We ran r2SCAN on Mn3Ni3As2P (P-62m) and found that its abs(C_Q) for Ni is 4.43 MHz, its highest ν_NQR(Ni) is 2.41 MHz, its As-site V_zz is -2.90 ×10²¹ V/m², its asymmetry parameter η of the As EFG tensor is 0.05, its abs(C_Q) for As is 21.8 MHz and its highest ν_NQR(As) is 10.9 MHz.